First-principles data

[HSE] cubic scandium(III) oxide, Na-on-Sc substitution, 8a site, CN = 6 (O), d_avg = 2.12 Å (remark: this charge state isn't settled): distance from the Na atom to its nearest neighbour, O (charge +4) = 2.10 Å, displacement of the Na atom from the lattice site (charge +4) = 0.88 Å